compound & space group & system & theory & remark & result \\
\hline
calcium rhenium nitride (Ca$_5$Re$_2$N$_6$) & C2/c, No. 15 & - & DFT-r2SCAN & - & volume per atom 16 Å³ per atom \\
Na2PtSe2 & Cmc21 & - & a photovoltaic cell's simulation (drift-diffusion, with HSE06's gap and AMSET on r2SCAN's bands) & - & optical-to-electrical conversion efficiency under 405 nm laser irradiation 38.3 %; FF under 405 nm laser irradiation 86 %; I$_{sc}$ per watt of incident laser power at 405 nm 326 mA/W; V$_{oc}$ under 405 nm laser irradiation 1.36 V \\
K$_3$BAs$_2$ & C2/c, No. 15 & - & DFT-r2SCAN & - & volume per atom 31 Å³ per atom \\
Zr-Cu-Al compound ZrCuAl & Imma, No. 74 & - & DFT-r2SCAN & - & K$_0$ 127 GPa \\
Al$_3$BN$_4$ & Cm, No. 8 & - & AFQMC on cohesion (with the RPA's size correction) & - & AFQMC atomization energy per atom 5.83 eV/atom; correlation share of E$_{coh}$ 34.8 % \\
Sr3CaO4 & Pm-3m & - & diffusion Monte Carlo on cohesion (with LDA's fixed nodes, against r2SCAN) & - & DMC correction to E$_{coh}$ -0.15 eV/atom \\
HfFeAl & Amm2 & (100) surface & DFT-r2SCAN & - & E$_{surf}$ 1.9 J/m2 \\
BaMg$_2$Si$_2$O$_7$ & C2/c, No. 15 & - & DFT-r2SCAN & - & density 3.72 g/cm³; E$_{hull}$ (compound itself excluded from the hull) 3 meV atom⁻¹; E$_{coh}$ per atom 6.04 eV/atom \\
calcium yttrium telluride (CaY$_2$Te$_4$) & P2/m, No. 10 & - & DFT-r2SCAN & - & density 4.95 g/cm³; E$_{hull}$ (compound itself excluded from the hull) 11 meV atom⁻¹; E$_{coh}$ per atom 4.52 eV/atom \\
Ba-Pa-Bi compound Ba$_2$PaBi$_3$ & C2/m, No. 12 & - & DFT-r2SCAN & - & density 7.77 g/cm³; E$_{hull}$ (compound itself excluded from the hull) -47 meV atom⁻¹; E$_{coh}$ per atom 3.77 eV/atom \\
calcium nickel arsenide (CaNi$_2$As$_2$) & I4/mmm, No. 139 & - & DFT-r2SCAN & - & magnetic moment 0.0 μB per atom \\
CsCl-type CaCd & - & - & r2SCAN+rVV10 & - & magnetic moment 0.0 μB per atom \\
Pr2Mn3CoGe4 & P-4m2 & - & DFT-PBEsol & 4f moments left out & largest atomic magnetic moment 2.28 μ_B; volume magnetization μ$_{0M}$ 0.12 T; magnitude of the spin polarisation of the Fermi-level density of states 7 %; energetic preference for ferromagnetism over the lowest-lying alternative ordering -22 meV per magnetic atom \\
barium zinc oxide (BaZn$_2$O$_3$) & Cmc2$_1$, No. 36 & - & DFT-HSE06 & - & computed min. direct gap 3.54 eV \\
yttrium zinc selenide (Y$_4$ZnSe$_3$) & I4/mmm, No. 139 & - & the RPA on the bulk modulus (on r2SCAN's orbitals) & - & B$_0$ (RPA) 76.5 GPa \\
Al$_2$SeS$_2$ & Cc, No. 9 & - & r2SCAN+rVV10 & - & magnetic moment 0.0 μB per atom \\